We ran transition-state theory on RPBE//r2SCAN+rVV10 on the etch step (*N)2SiF2 + H2O(g) → (*N)SiF2(OH) + *NH (H2O breaking the Si-N back bond; once the site has reacted with 1 HF) on amorphous Si3N4 with 4.3 NH2 and 4.3 NH per nm² (at the Si that starts bonded to F at 1.59, F at 1.61, N at 1.73 and N at 1.75 Å, whose 1.73 Å bond breaks, 1.16 nm² cell) (remark: r2SCAN+rVV10 missed its lab check on barriers; its edge-sharing tetrahedra may be unusually reactive; one patch of a glass that a learned potential made; one site of one small amorphous model; the surface is metastable, as it has a lower form) and found that its decadic logarithm of the barrier-crossing frequency per vacant site in s⁻¹ from the gas at 1 Torr and 25 °C is -25.9, its decadic logarithm of the barrier-crossing frequency per vacant site in s⁻¹ from the gas at 1 Torr and 250 °C is -14.1 and its decadic logarithm of the barrier-crossing frequency per vacant site in s⁻¹ from the gas at 1 Torr and 600 °C is -7.6.
We ran PBE0-D3(BJ)//ωB97X-D3(BJ) on the gas-phase abstraction Cu(iPr-amd) + Cl → Cu(CH3CH(CH3)NC(CH3)NC(CH3)CH3) + HCl (iPr-amd: N,N'-diisopropylacetamidinate) (remark: the same calculation in ωB97M-V missed its lab check on transition metals' reaction enthalpies) and found that its molar reaction enthalpy ΔrH at T = 298 K is -106.4 kJ/mol.
When the C_i defect in monoclinic Ga2O3 (defect charge of +4) is calculated with r²SCAN (remark: such values missed their lab check, which had only other elements), the initial-state Ga 2p core-level binding-energy shift relative to the perfect crystal (single atom 2.6 Å from the defect center, lower value of the 2 inequivalent sites at that distance) is 2.10 eV, the initial-state Ga 2p core-level shift (CLS, binding-energy scale) from pristine bulk for one atom in the shell 2.6 Å from the defect center, higher in value of the shell's 2 site classes is 2.39 eV, the Ga 2p core-electron binding energy shift ΔCEBE referenced to defect-free bulk (initial-state model, mean of 2 atoms at a distance of 2.7 Å from the defect centre) is 1.92 eV and the Ga 2p core-electron binding energy shift ΔCEBE referenced to defect-free bulk (initial-state model, mean of 2 atoms at a distance of 3.2 Å from the defect centre) is 1.56 eV.
When KCu4As2 (R-3m) (r2SCAN structure) is calculated with GGA-PBEsol, the specific Sharvin conductance, (0001) plane is 0.0398 ×10¹⁵ S/m², the specific Sharvin conductance, (10-10) plane is 0.477 ×10¹⁵ S/m², the specific Sharvin conductance, (11-20) plane is 0.456 ×10¹⁵ S/m² and the specific Sharvin conductance, (10-11) plane is 0.472 ×10¹⁵ S/m².
We ran r2SCAN+rVV10 on the etch step (*Si)2(*SiCl)SiCl → the surface without it + SiCl2(g) (SiCl2 leaving, with its neighbour's Cl; biaxially strained by -2%) on Si(100)-(2×1), with one Cl on each dimer atom (1.14 nm² cell) (remark: for the first to leave a perfect terrace) and found that its zero-point correction to the reaction energy (to the separated products) is -0.13 eV.
We ran r2SCAN + a wind-force scattering model on the hop of a single Zn impurity into an adjacent Au vacancy in Au (Fm-3m) (migration path of 2.92 Å, initial-to-final site vector (0, 0.5, 0.5) in crystal coordinates) (remark: this method missed its lab check) and found that its electromigration wind-force coefficient K, Z*_wind × ρ, with j parallel to the jump vector (negative = force in the direction of electron flow) is -79 μΩ·cm.
We ran B2GP-PLYP-D3(BJ)//ωB97X-D3(BJ) on the gas-phase dissociative electron attachment e⁻ + HfCl4(thf) → HfCl3(thf)⁻ + Cl (thf: tetrahydrofuran) (remark: not checked against measurements) and found that its thermochemical threshold at 0 K is 4.50 eV.
We ran r2SCAN+rVV10 on an F atom (in F3S, which has no bond to the surface; bonded to S; one of 3 alike) of reacted SF6 (split into F3S (with no bond to the surface) and 3 × F (on Cu)) on pristine copper (111) substrate (at a coverage of 1.14/nm²) (remark: other products may be lower) and found that its interatomic distance between bonded F and S atoms is 1.56 Å and its height above the topmost non-hydrogen atom of the adsorbate-free surface is 3.6 Å.
When the reaction O2* → 2 O* on Ir(111) precovered with 1.9 CH2CHCH2 per nm² (1.03 nm² cell) is calculated with RPBE//rev-vdW-DF2 (remark: any barrier to entering the layer is left out), the ETS relative to the gas-phase reactant is -0.80 eV.
We ran r2SCAN+rVV10 on methoxo(methyl)bis(methylcyclopentadienyl)hafnium adsorbed on a full inhibitor layer of bis(dimethylamino)dimethylsilane (bound by SiMe2(NMe2)2 + H* → SiC4H12N* + C2H7N; 2.1 per nm²) on amorphous SiO2 with 4.1 OH per nm² (1.45 nm² cell) (remark: one patch of a glass that a learned potential made; the slab has a lower form) and found that its shortest hydrogen–oxygen distance, from the molecule to the surface is 2.36 Å, its Δz of the precursor's Hf from the undisturbed layer's top heavy atom, positive above it is 1.5 Å and its Bader charge of the adsorbate is 0.01 e.
We ran rev-vdW-DF2 on the reaction 12 TiAl(s) + Al(CH3)2Cl(g) → 13/2 TiAl2(s) + 1/2 TiCl2(s) + 3 TiH2(s) + 2 TiC(s) (remark: this method missed its lab check, putting depositions too far uphill) and found that its electronic energy change of the reaction, ΔE is -6.98 eV, its Gibbs reaction energy at 200 °C, all gases at 1 bar each is -5.61 eV, its Gibbs reaction energy at 300 °C, all gases at 1 bar each is -5.25 eV and its Gibbs reaction energy at 400 °C, all gases at 1 bar each is -4.91 eV.
When the decomposition of surface-bound CH3CH2CH to surface-bound CH3CH2C and hydrogen adatom on Ni(111) is calculated with optB88-vdW//rev-vdW-DF2 (remark: not checked against measurements), the ΔE of reaction with adsorbates at infinite separation is -0.61 eV.